First-principles data

With r2SCAN meta-GGA, we obtain for Zn$_{6}$AuNi$_{5}$ (No. 47) (+1% uniaxial strain along [100], other dimensions held) a theoretical bandgap energy of 0.00 eV. Calculations on NiAgW$_{2}$ (No. 47) with DFT (PBEsol) yield a volume per atom of 14.5 Å³/atom.